First-principles data

TaMoIr3Co3 [Pm] by optB88-vdW → net magnetization 0.08 Bohr magnetons per atom
Sr₂Cr₂In [C2/c] by DFT (PBE) → net magnetization 0.00 Bohr magnetons per atom
LiFe₆Ge₄ [R-3m] by DFT (PBE) → net magnetization 0.00 Bohr magnetons per atom
Ag6V2O7 [P2/c] by PBE+U → net magnetization 0.00 Bohr magnetons per atom
LiEuSn [P63mc] by PBE+U → net magnetization 2.43 Bohr magnetons per atom
L11 NiCu [R-3m], -1% biaxial strain in the (0001) plane by WC (remark: doubtful) → net magnetization 0.00 Bohr magnetons per atom
CaNi3Ti4O12 [Im-3] by DFT (r2SCAN) → net magnetization 0.30 Bohr magnetons per atom
Ir₂CoAl₃ [C2/m], +2.4% uniaxial strain along [010], other dimensions held by DFT (r2SCAN) → net magnetization 0.11 Bohr magnetons per atom
GdY₂N₃ [P-3m1] by WC → net magnetization 1.17 Bohr magnetons per atom
RuVO₄ [P2₁/c], on the lattice of RuNbO4 by DFT (PBEsol) → net magnetization 0.15 Bohr magnetons per atom
WVO₄ [Cmmm], spins alternating (001) planes by vdW-DF2 → net magnetization 0.00 Bohr magnetons per atom
B2 CuZr, -0.8% uniaxial strain along [110] by DFT (PBE) (remark: doubtful) → net magnetization 0.17 Bohr magnetons per atom
MnHgS₂ [P3m1] by DFT (PBE) (remark: not the ground state) → net magnetization 1.25 Bohr magnetons per atom
Co₂Si [P-62m], on the lattice of Pt2Si by DFT (PBEsol) → net magnetization 0.68 Bohr magnetons per atom
VReS₄ [P-3m1] by DFT (LDA) → net magnetization 0.00 Bohr magnetons per atom
Cu₂Co₃ [P-3m1], on the lattice of Cu2Al3 by PW91 → net magnetization 1.10 Bohr magnetons per atom